RbFe2Cl6 (C2) / r2SCAN+U+rVV10 / formation energy relative to the convex hull: 95 meV per atom / density: 2.46 g/cc